Computed values

With Boltzmann transport with scattering in proportion to the density of states (r2SCAN's bands fitted to HSE06's, with spin-orbit coupling), we obtain for HgGeS (P2$_1$/m, monoclinic) (temperature: 600, bands: hse06) a Seebeck coefficient without doping at 600 K, with scattering in proportion to the density of states of -35 μV/K. Calculations on ScSbTe2I2 (C2/m) (carriers: electrons) with HSE yield a least vertical distance from the electrons' band to the next, near its edge, in HSE06, up to 5 eV of 0.32 eV and a limited density-of-states mass of the electrons in HSE06 of 0.64 mₑ.